(001)-oriented polar orthorhombic Hf0.5Zr0.5O2 (space group Pca2_1) between short-circuited (110)-oriented molybdenum electrodes, ordered-alloy slab of 8 cation planes, bcc Mo strained to fit the slab, abrupt single-domain approximation, all terminating cations at the upper interface exchanged for Al with 1/2 O taken out there for each, downward polarization with respect to cubic fluorite
functional: LDA on r²SCAN+rVV10 geometries
remark: not checked against measurements
top-interface n-type SBH change from its stoichiometric value: 1.00 eV

(111)-oriented polar orthorhombic Hf0.5Zr0.5O2 (space group Pca2_1) between short-circuited (0001)-oriented ruthenium electrodes, 6 cation planes thick, ordered alloy, hcp Ru strained to fit the film, abrupt single-domain model, polarization counted from cubic fluorite, with 1 O removed for each outermost cation at its top interface, polarized away from the top interface
functional: TASK on r²SCAN+rVV10 geometries
remark: not checked against measurements
top-interface n-type SBH change from its stoichiometric value: -0.33 eV